| Compound | System | Method | Remark | Result |
|---|---|---|---|---|
| Ge dangling bond with two Ge and one Si back-bond near the SiO$_2$/Si$_{0.25}$Ge$_{0.75}$(001) interface, the Si$_{0.25}$Ge$_{0.75}$ relaxed | 0.5 Å into the Si0.25Ge0.75 from interface 2, total charge 0, reaction: Ge• + HCl → Ge-Cl + H | RPBE | one path at one site in one model; the released atom ends up bonded, not free; more than one step, with one saddle converged; not checked against measurements | energy at the top of the minimum-energy path relative to the unreacted neutral dangling bond and isolated HCl 1.55 eV |
| gaseous InC7H16N, the monomer of In2(C5H10N)2(Me)4 (C5H10N has SMILES [NH-]C1CCCC1) | from the crystal with space group P21, hypothetical packing copied from the Al analogue | rev-vdW-DF2 | - | dipole moment 0.56 D; smallest harmonic vibrational wavenumber ν̃_min 12 cm⁻¹ |